Calculated properties

missing O atom near the Si(001) interface with nitrided SiO2, 4.0 Å into the amorphous SiO2 from interface 1, at a site bonded to 2 Si
functional: HISS
remark: one site in one model; shallow levels aren't counted
stable defect charge state q from VBM to CBM of Si: 0.00 e